First-principles data

HSE06 gives a Ga-for-In substitution in bixbyite In2O3 (charge +1, spin 1/2, on the In site with 6 O at a mean 2.18 Å, about C1 symmetry, nucleus: In with 6 O at 2.12 to 2.32 Å, 4.85 Å from the atom with the most spin) (remark: the isotropic part lacks core polarization) an isotropic part of the ¹¹⁵In hyperfine interaction of -63.2 MHz and an anisotropic ¹¹⁵In hyperfine interaction constant b (A∥ = a + 2b) of 1.34 MHz. DD-PBE0 on HSE06 geometries gives Hf on In's site next to interstitial O in InGaZnO4 (space group P2/m) (Ga and Zn ordered in rows, charge 0, spin 1/2, on the In site with 6 O at a mean 2.19 Å, about Cs symmetry, nucleus: In with 6 O at 2.09 to 2.25 Å, 4.45 Å from the atom with the most spin, mean of 2 alike) (remark: this charge is never the stable one; the isotropic part lacks core polarization) an isotropic part of the ¹¹⁵In hyperfine interaction of 12.1 MHz and an anisotropic ¹¹⁵In hyperfine interaction constant b (A∥ = a + 2b) of 1.70 MHz.